the gas-phase reaction [AlEt3]2 → 2 AlEt3 was studied in a collision-limit estimate on PBE0-D3(BJ) (remark: not checked against measurements), where its log10 of an upper bound on the high-pressure rate constant in s⁻¹ at 200 °C equals 9.3, its log10 of an upper bound on the high-pressure rate constant in s⁻¹ at 300 °C equals 11.1 and its log10 of an upper bound on the high-pressure rate constant in s⁻¹ at 400 °C equals 12.4. the gas-phase reaction AlH3(NH2Me) → AlH3 + MeNH2 was studied in a collision-limit estimate on CCSD(T)//PBE0-D3(BJ) (remark: not checked against measurements), where its log10 of an upper bound on the high-pressure rate constant in s⁻¹ at 200 °C equals 3.1, its log10 of an upper bound on the high-pressure rate constant in s⁻¹ at 300 °C equals 5.5 and its log10 of an upper bound on the high-pressure rate constant in s⁻¹ at 400 °C equals 7.2. the gas-phase reaction [RuCp(CO)2]2 → 2 RuCp(CO)2 was studied in a collision-limit estimate on PBE0-D3(BJ) (remark: not checked against measurements), where its log10 of an upper bound on the high-pressure rate constant in s⁻¹ at 200 °C equals -2.4, its log10 of an upper bound on the high-pressure rate constant in s⁻¹ at 300 °C equals 1.6 and its log10 of an upper bound on the high-pressure rate constant in s⁻¹ at 400 °C equals 4.4. the gas-phase reaction InMe2(NMe2) → InMe2 + NMe2 was studied in a collision-limit estimate on CCSD(T)//PBE0-D3(BJ) (remark: not checked against measurements), where its log10 of an upper bound on the high-pressure rate constant in s⁻¹ at 200 °C equals -10.2, its log10 of an upper bound on the high-pressure rate constant in s⁻¹ at 300 °C equals -5.0 and its log10 of an upper bound on the high-pressure rate constant in s⁻¹ at 400 °C equals -1.3. Within a collision-limit estimate on PBE0-D3(BJ), the gas-phase reaction Ru(CO)4(PEt3) → Ru(CO)3(PEt3) + CO (remark: not checked against measurements) is found to have a log10 of an upper bound on the high-pressure rate constant in s⁻¹ at 200 °C of 1.3, a log10 of an upper bound on the high-pressure rate constant in s⁻¹ at 300 °C of 4.3 and a log10 of an upper bound on the high-pressure rate constant in s⁻¹ at 400 °C of 6.3. the gas-phase reaction [Al(NHtBu)3]2 → 2 Al(NHtBu)3 was studied in a collision-limit estimate on PBE0-D3(BJ) (remark: not checked against measurements), where its log10 of an upper bound on the high-pressure rate constant in s⁻¹ at 200 °C equals -4.4, its log10 of an upper bound on the high-pressure rate constant in s⁻¹ at 300 °C equals 0.1 and its log10 of an upper bound on the high-pressure rate constant in s⁻¹ at 400 °C equals 3.3. Within a collision-limit estimate on CCSD(T)//PBE0-D3(BJ), the gas-phase reaction TeMe(NHtBu) → TeMe + NHtBu (remark: not checked against measurements; spin-orbit coupling is treated only roughly) is found to have a log10 of an upper bound on the high-pressure rate constant in s⁻¹ at 200 °C of -3.6, a log10 of an upper bound on the high-pressure rate constant in s⁻¹ at 300 °C of 0.3 and a log10 of an upper bound on the high-pressure rate constant in s⁻¹ at 400 °C of 3.1. Within a collision-limit estimate on r²SCAN-D4//PBE0-D3(BJ), the gas-phase reaction Ge(NH2)2(NMe2)2 → Ge(NH2)2(NMe2) + NMe2 (remark: not checked against measurements) is found to have a log10 of an upper bound on the high-pressure rate constant in s⁻¹ at 200 °C of -8.8, a log10 of an upper bound on the high-pressure rate constant in s⁻¹ at 300 °C of -3.7 and a log10 of an upper bound on the high-pressure rate constant in s⁻¹ at 400 °C of -0.1. the gas-phase reaction Ga(NEt2)3 → Ga(NEt2)2 + NEt2 was studied in a collision-limit estimate on ωB97M-V//PBE0-D3(BJ) (remark: not checked against measurements), where its log10 of an upper bound on the high-pressure rate constant in s⁻¹ at 200 °C equals -13.3, its log10 of an upper bound on the high-pressure rate constant in s⁻¹ at 300 °C equals -7.4 and its log10 of an upper bound on the high-pressure rate constant in s⁻¹ at 400 °C equals -3.2. Within a collision-limit estimate on CCSD(T)//PBE0-D3(BJ), the gas-phase reaction SnHCl3 → SnCl3 + H (remark: not checked against measurements) is found to have a log10 of an upper bound on the high-pressure rate constant in s⁻¹ at 200 °C of -15.9, a log10 of an upper bound on the high-pressure rate constant in s⁻¹ at 300 °C of -10.3 and a log10 of an upper bound on the high-pressure rate constant in s⁻¹ at 400 °C of -6.2. the gas-phase reaction YCp2(OEt) → YCp2 + OEt was studied in a collision-limit estimate on r²SCAN-D4//PBE0-D3(BJ) (remark: not checked against measurements), where its log10 of an upper bound on the high-pressure rate constant in s⁻¹ at 200 °C equals -31.0, its log10 of an upper bound on the high-pressure rate constant in s⁻¹ at 300 °C equals -22.1 and its log10 of an upper bound on the high-pressure rate constant in s⁻¹ at 400 °C equals -15.9. the gas-phase reaction SnMe3(NHtBu) → SnMe3 + NHtBu was studied in a collision-limit estimate on CCSD(T)//PBE0-D3(BJ) (remark: not checked against measurements), where its log10 of an upper bound on the high-pressure rate constant in s⁻¹ at 200 °C equals -14.0, its log10 of an upper bound on the high-pressure rate constant in s⁻¹ at 300 °C equals -8.1 and its log10 of an upper bound on the high-pressure rate constant in s⁻¹ at 400 °C equals -4.0. Within a collision-limit estimate on PBE0-D3(BJ), the gas-phase reaction [ZrF4]2 → 2 ZrF4 (remark: not checked against measurements) is found to have a log10 of an upper bound on the high-pressure rate constant in s⁻¹ at 200 °C of 8.2, a log10 of an upper bound on the high-pressure rate constant in s⁻¹ at 300 °C of 9.8 and a log10 of an upper bound on the high-pressure rate constant in s⁻¹ at 400 °C of 11.0. the gas-phase reaction AsMe2(NHtBu) → AsMe2 + NHtBu was studied in a collision-limit estimate on CCSD(T)//PBE0-D3(BJ) (remark: not checked against measurements), where its log10 of an upper bound on the high-pressure rate constant in s⁻¹ at 200 °C equals -9.7, its log10 of an upper bound on the high-pressure rate constant in s⁻¹ at 300 °C equals -4.5 and its log10 of an upper bound on the high-pressure rate constant in s⁻¹ at 400 °C equals -0.9. the gas-phase reaction Ru(vtms)(CO)4 → Ru(vtms)(CO)3 + CO (vtms: vinyltrimethylsilane) was studied in a collision-limit estimate on ωB97M-V//PBE0-D3(BJ) (remark: not checked against measurements), where its log10 of an upper bound on the high-pressure rate constant in s⁻¹ at 200 °C equals 4.8, its log10 of an upper bound on the high-pressure rate constant in s⁻¹ at 300 °C equals 7.1 and its log10 of an upper bound on the high-pressure rate constant in s⁻¹ at 400 °C equals 8.6. the gas-phase reaction TiCp2(NMe2)2 → TiCp2(NMe2) + NMe2 was studied in a collision-limit estimate on ωB97M(2)//PBE0-D3(BJ) (remark: not checked against measurements), where its log10 of an upper bound on the high-pressure rate constant in s⁻¹ at 200 °C equals -1.7, its log10 of an upper bound on the high-pressure rate constant in s⁻¹ at 300 °C equals 2.1 and its log10 of an upper bound on the high-pressure rate constant in s⁻¹ at 400 °C equals 4.7.